Computed values

[SevenNet-0 (machine-learned potential)] trigonal GeHf2O6 (P-3m1, no. 164): formation energy from the elements = -2.68 eV atom⁻¹